DFT results

ThLu3 (P63/mmc) | r²SCAN | bandwidth of hyperbolic dispersion: 0.00 eV | chroma in the L*a*b* color space: 1 | CIELAB L*: 81 | a* (CIE 1976 L*a*b*): -1 | yellowness (b*): -1 | smallest principal plasma frequency ħω_p: 2.52 eV